First-principles data

Within CCSD(T)//ωB97X-D3(BJ), the gas-phase ion-pair formation e⁻ + RuF(CO)3 → RuF(CO)2⁻ + CO⁺ + e⁻ (remark: not checked against measurements) is found to have a thermochemical threshold energy at 0 K of 12.26 eV.
tetragonal Hf0.5Zr0.5O2 (P42/nmc) (Hf16Zr16O64 SQS supercell, one configuration, matched to the polar phase's (001) plane at -3% biaxial strain, own lowest-energy orientation) was studied in r2SCAN+rVV10, where its density equals 8.503 g/cm³ and its effective polar phonon frequency equals 213 cm-1.